DFT-LDA predicts that T2-V5B2Si has a mean density of states in a window of roughly ±0.4 eV centred on EF of 0.495 states/eV per atom.
optB88-vdW gives a two-dimensional (2D) nanosheet of GeSSe (same cell size and shape as SnSSe) (remark: doubtful) an E_vac − E_VBM of 6.60 eV.
r2SCAN meta-GGA gives Sr2TiNbO6 (P4/mmm, tetragonal) (uniaxially strained by +2.4% along [110], zero transverse strain) a mean nearest-neighbor separation of 2.149 Å, a minimum first-shell coordination distance d_min of Sr of 2.748 Å and a longest Sr bond length in the first coordination shell of 2.917 Å.
AM05 predicts that PtCu4 (R-3m, rhombohedral) has a mean density of states in a window of roughly ±0.2 eV centred on EF of 0.339 states/eV per atom.
DFT-LDA gives lithium nitrate (LiNO3) (R-3c, rhombohedral) a volume of 8.8 Å³/atom.
DFT (PBE) gives ordered Si0.5Ge2.5N4 (Pm, monoclinic) (under biaxial strain of -0.8% in the (001) plane) a volume of 12.4 Å³/atom.
DFT (PBEsol) gives Hf5CAs4 (R-3m, rhombohedral) a volume of 17.7 Å³/atom.
DFT (PBE) predicts that CoNiTe2 (P-3m1, trigonal) (at 20 GPa) has a c-axis lattice parameter of 5.038 Å, a D_calc of 9.800 g/cm³, a mean nearest-neighbor separation of 2.513 Å, a minimum first-shell coordination distance d_min of Ni of 2.519 Å, a longest Ni bond length in the first coordination shell of 2.555 Å and a volumetric strain of -12.59 %.
DFT (PBEsol) gives HfRuMoN3 (I4mm, tetragonal) a cell parameter a of 3.123 Å, a c-axis lattice parameter of 13.08 Å, a D_calc of 10.87 g/cm³, a mean nearest-neighbor separation of 2.030 Å, a minimum first-shell coordination distance d_min of Mo of 1.925 Å and a longest Mo bond length in the first coordination shell of 1.925 Å.
DFT (PBEsol) predicts that GeSc2SeTe3 (Imm2, orthorhombic) (+1.5% [001] uniaxial strain) has a longest Se bond length in the first coordination shell of 2.859 Å and an average transverse strain of -0.116 %.
DFT (PBE) predicts that fcc copper has a mean density of states in a window of roughly ±0.2 eV centred on EF of 0.287 states/eV per atom and an avg. Fermi velocity vF of 11.33 10⁵ m/s.
DFT (PBE) gives FeSbAs (Pmn2_1, orthorhombic) (remark: without LO-TO splitting) a top zone-centre optical mode of 297 1/cm.
DFT-LDA gives CoAl3 (P4/mmm, tetragonal) (under biaxial strain of +0.8% in the (001) plane) a mean density of states in a window of roughly ±0.2 eV centred on EF of 0.470 states/eV per atom, an avg. Fermi velocity vF of 5.567 10⁵ m/s, a strain energy of 1.543 meV atom⁻¹ and a half-trace of the in-plane stress tensor (compression negative) of 1.893 GPa.
DFT-LDA predicts that MgCu3O4 (P-43m) (at 16 GPa) has a mean density of states in a window of roughly ±0.2 eV centred on EF of 0.964 states/eV per atom and a highest spin moment of any atom of 0.000 μB.
PET-OMat-S (machine-learned potential) predicts that Ni3Zn3GaAs (Amm2, orthorhombic) (remark: without LO-TO splitting) has a top zone-centre optical mode of 244 1/cm.
PET-MAD-S 1.6 (machine-learned potential) gives SnSi2O6 (C222, orthorhombic) a volume of 16.2 Å³/atom.
PET-OMat-S (machine-learned potential) gives Rb3Bi (Fm-3m, cubic) (at 2 GPa) a volume of 41.1 Å³/atom.
DFT (PBEsol) predicts that HfMnGe (P-62m, hexagonal) (+1.5% [0001] uniaxial strain) has a volume of 15.5 Å³/atom.
PET-OMat-S (machine-learned potential) predicts that dhcp aluminum (P6_3/mmc, hexagonal) (under biaxial strain of +3% in the (0001) plane, other dimensions fixed) has a minimum optical phonon frequency ω_min at the Γ point (imaginary modes negative) of 89.60 1/cm.
DFT (PBE) predicts that HgZn2Sn (F-43m, cubic) (same cell size and shape as HgZn2Pb) has a mean density of states in a window of roughly ±0.2 eV centred on EF of 0.477 states/eV per atom and an avg. Fermi velocity vF of 10.36 10⁵ m/s.
DFT (PBE) predicts that ordered In0.5Al1.5O3 (R3, rhombohedral) (under biaxial strain of -0.75% in the (10-10) plane) has a c-axis lattice parameter of 13.36 Å, a D_calc of 5.027 g/cm³, a mean nearest-neighbor separation of 1.904 Å, a minimum first-shell coordination distance d_min of Al of 1.869 Å, a longest Al bond length in the first coordination shell of 2.034 Å and an out-of-plane strain ε⊥ for the (10-10) orientation of 0.495 %.
r2SCAN meta-GGA predicts that W3MoTeSe7 (Pm) (+1.5% biaxial strain in the (001) plane) has a calculated VBM–CBM gap of 0.00 eV.
DFT (PBEsol) predicts that B2 PtAl (Pm-3m, cubic) has a formation energy from the elements of -0.94 eV/atom. When PtAl (P213) is measured, the formation enthalpy is -47.95 kcal/mol, or -1.04 eV/atom (298 K).
PET-OMat-S+D3(BJ) (machine-learned potential) gives BaPbZr2O6 (Pmm2, orthorhombic) (under biaxial strain of +1.5% in the (010) plane) a strain energy of 5.349 meV atom⁻¹ and a half-trace of the in-plane stress tensor (compression negative) of 3.596 GPa.